{"formula": "clean GaAs(110) surface", "case": "reaction Mg(C5H5)2(g) → MgC5H5* + C5H5* (dissociative adsorption; MgC5H5 goes to the Ga atom and C5H5 to the As atom) at two top atoms that surface each other across a trough (bare Ga and bare As), slab model with a 1.35 nm² lateral cell", "xc": "r²SCAN+rVV10", "zero-point correction to the activation barrier (from an intermediate) [eV]": -0.02, "zero-point correction to the transition-state energy (relative to the separated reactants) [eV]": -0.02, "zero-point correction to the adsorption energy before reaction [eV]": 0.00, "zero-point correction to the reaction energy (from the separated reactants to the product) [eV]": -0.01}
{"formula": "bond scission of adsorbed SiH4 that gives SiH3* and H* on copper (111)", "xc": "harmonic transition-state theory on RPBE//rev-vdW-DF2", "log10 of the backward rate constant in s⁻¹ (300 °C, per site at unit coverages)": 8.6, "log10 of the reaction probability per collision from the gas (300 °C)": -5.5}